r2SCAN meta-GGA gives MgHf2S4 (C2/m) a cell parameter a of 13.90 Å, a unit-cell parameter b of 3.567 Å, a c-axis length of 6.172 Å, a mass per unit volume of 6.141 g/cm3, an average distance from each atom to its closest neighbor of 2.549 Å and a cell angle beta (conventional cell) of 115.8 deg. r2SCAN+rVV10 gives the point defect Zn_Pd (site 2 of 3) in Hf₄RhPd₃ (Pm, no. 6) (on 1 of 12 sublattice sites) a DOS within ~0.4 eV of EF of 0.718 states/eV per atom. DFT (PBEsol) predicts that LaGa₂Al₄ (100) (Cmmm, no. 65) (d_slab = 4.2 Å) (remark: doubtful) has a DOS within ~0.2 eV of EF of 0.450 states/eV per atom. r2SCAN meta-GGA gives AgAu₃Hg₄Se₃S (P1, no. 1) (remark: doubtful: it relaxed to a cell whose proportions differ from the given one's by over 8%) a conduction-band effective mass of 0.26 m_e. BEEF-vdW predicts that Pt substituting for Ni in PdNi2Se2 (C2/m) (1 in 16) (remark: doubtful: it includes the strain energy of another functional's geometry) has a substitution energy of 0.4 eV. r2SCAN+D3(BJ) predicts that the (11-20) surface of La2ZnVO6 (R-3) (8.4 Å film) has an electron affinity χ of 3.3 eV. HISS+SOC predicts that ordered In₀.₂Ga₀.₈Sb (100) (I4̄, no. 82) (d_slab = 9.8 Å) has an ionization energy of 5.1 eV. r2SCAN meta-GGA predicts that HfO2 (Pbcn) has a theoretical VBM–CBM gap of 5.3 eV. Experimentally, HfO2 (phase not stated) has a band gap of 5.9 eV. DFT-LDA gives Ni₂CuAl₄ (112̄0) (R3m, no. 160) (d_slab = 6.9 Å) (remark: doubtful: it includes the strain energy of another functional's geometry) a surface energy γ of 1.5 J m-2. DFT (PBEsol) gives the point defect V_S⁰ (site 4 of 5) in a sheet of Mo₃S₅Te (calculated in a cell of 27 atoms) (remark: doubtful) an ionization energy of 5.3 eV. SevenNet-l3i5 (machine-learned potential) predicts that a neutral N vacancy in Zr4GaSnN2 (P-6m2) (32-atom cell, from the pure elements) has an E_f of 3.8 eV. HSE06 hybrid DFT gives the (001) surface of Mg2Ir3Zn6 (C2/m) (9.5 Å film) a work function of 3.8 eV. DFT (PBEsol) gives the point defect Nb_Ti in ilmenite-type nickel titanium oxide (on 1 of 8 sublattice sites) (remark: not the ground state) a total magnetization of the cell of 15 Bohr magnetons and a largest local magnetic moment (spin contribution) of 1.470 Bohr magnetons. PET-OMat-S (machine-learned potential) gives ZrV₂B₂ (I4/mmm, no. 139) a bulk modulus B of 212 GPa. MACE-MPA-0 (machine-learned potential) gives Zr₂TiRe₈Al (P3m1, no. 156) a GH of 76.51 GPa, a Hill-averaged Young's modulus of 210.0 GPa, a C11 of 397.9 GPa, a C12 of 228.3 GPa, a C13 of 204.3 GPa and a C33 of 396.6 GPa. MS-B86bl gives the (100) surface of MgSc2Au2 (P4/mbm) (7.6 Å film) (remark: doubtful: it includes the strain energy of another functional's geometry) a surface energy γ of 1.5 J m-2.